When Cu_Pd in pyrite-type PdSe2 (1 out of 8) is calculated with DFT (PBEsol), the lattice constant a is 6.137 Å, the mean distance from the doped site to its 6 nearest neighbours is 2.546 Å and the change in volume per atom is -0.664 %.